{"formula": "cubic cadmium lanthanum oxide CdLa₃O", "sg": "No. 221", "xc": "SG4", "bulk modulus [GPa]": 68}
{"formula": "rhombohedral manganese zinc tin oxide MnZnSn₂O₆", "sg": "No. 146", "xc": "rigid-ion Morse (force field)", "bulk modulus [GPa]": 139}
{"formula": "SrGeSn2O6", "sg": "Imm2", "xc": "SevenNet-0+D3(BJ) (machine-learned potential)", "bulk modulus [GPa]": 120}
{"formula": "YBiO2S", "sg": "P3m1", "xc": "PBEsol", "bulk modulus [GPa]": 117}
{"formula": "orthorhombic intermetallic Mn₄Fe₃Ni", "sg": "No. 42", "xc": "MEAM (force field)", "bulk modulus [GPa]": 152}
{"formula": "Zr3Ir2CuAl3", "sg": "P-62m", "xc": "PBEsol", "bulk modulus [GPa]": 163}
{"formula": "Na2PtI2Br4", "sg": "P-1", "xc": "PET-MAD-S 1.6+D3(BJ) (machine-learned potential)", "bulk modulus [GPa]": 18}
{"formula": "hexagonal intermetallic ZnAl₃", "sg": "No. 187", "xc": "PBEsol", "bulk modulus [GPa]": 79}
{"formula": "orthorhombic mercury phosphide HgP₂", "sg": "No. 33", "xc": "PET-OMat-S+D3(BJ) (machine-learned potential)", "bulk modulus [GPa]": 62}
{"formula": "hexagonal molybdenum ruthenium aluminum nitride Mo₄RuAlN₂", "sg": "No. 187", "xc": "PET-MAD-S 1.6 (machine-learned potential)", "bulk modulus [GPa]": 234}
{"formula": "BaHOAt", "sg": "C2/m", "xc": "PET-MAD-S 1.6 (machine-learned potential)", "bulk modulus [GPa]": 14}
{"formula": "monoclinic CaSF", "sg": "No. 12", "xc": "SOGGA", "bulk modulus [GPa]": 66}